AuCu5Sn6 in P-3m1, trigonal, +3% biaxial strain in (10-10), no Poisson relaxation by revPBE -> DOS near EF (about ±0.4 eV) 0.340 states/eV per atom
WMo2VSe8 in P-6m2, hexagonal, biaxially strained by +1% in the (0001) plane by PBE+D3(BJ) -> DOS near EF (about ±0.4 eV) 0.166 states/eV per atom, degree of spin polarisation around EF -24.50 %, largest single-site spin moment (m_max) 0.811 μ_B
MnP-type iron arsenide by DFT-r2SCAN (remark: doubtful: the average over energy may be far from the value at the Fermi level itself, and can even change the other way) -> DOS near EF (about ±0.4 eV) 0.243 states/eV per atom
Y3Ni13B2 in P6/mmm, hexagonal, at p = 4.5 GPa by DFT (LDA) -> DOS near EF (about ±0.4 eV) 0.756 states/eV per atom, largest single-site spin moment (m_max) 0.001 μ_B
B2 MnZn in Pm-3m, cubic, biaxially strained by -3.6% in the (001) plane by DFT-PBEsol -> DOS near EF (about ±0.4 eV) 0.639 states/eV per atom, largest single-site spin moment (m_max) 3.339 μ_B; vs lab value: unstrained Mn0.50Zn0.50 (alloy, β1, CsCl type, Pm-3m): ordered moment = 3.4 μB (for Mn, canted, total Mn moment, neutron diffraction)
TaTiN2 in P-6, +0.75% biaxial strain in the (0001) plane by DFT-PBEsol -> DOS near EF (about ±0.4 eV) 0.361 states/eV per atom, energy relative to the unstrained structure 2.283 meV atom⁻¹, average of the two in-plane principal stresses (tension taken as positive) 4.545 GPa
HfTi7N8 in P2/m, monoclinic, biaxially strained by -1.5% in the (100) plane by DFT-PBEsol -> DOS near EF (about ±0.4 eV) 0.381 states/eV per atom, energy relative to the unstrained structure 8.834 meV atom⁻¹, average of the two in-plane principal stresses (tension taken as positive) -9.912 GPa
W3ReO12 in Cm, monoclinic, at p = 5 GPa by DFT-PBEsol -> DOS near EF (about ±0.4 eV) 0.116 states/eV per atom